Computed values

Task: estimate the HSE06 + one-dimensional multiphonon theory result for substitutional selenium on the oxygen site (SeO) in monoclinic hafnia (P21/c, no. 14) (3-fold Hf-coordinated O site, mean distance 2.08 Å, total magnetic moment 0 μB for q = +4 and 1 μB for q = +3, metastable configuration for q = +4) (remark: it has rearranged away from the named sites; one charge is never the lowest (negative U); other routes probably dominate; such values missed their lab check badly, and real capture can be far faster).
Answer: σ_n(T = 300 K) for direct multiphonon capture of an electron at a defect of charge +4 3.2e-24 cm², σ_n(T = 150 K) for direct multiphonon capture of an electron at a defect of charge +4 1.3e-24 cm², σ_n(T = 450 K) for direct multiphonon capture of an electron at a defect of charge +4 1.8e-23 cm², direct multiphonon rate coefficient for electron capture at T = 300 K into the defect with initial charge q = +4 3e-17 cm³/s and activation energy of the electron capture cross-section near 300 K, charge state +4 0.08 eV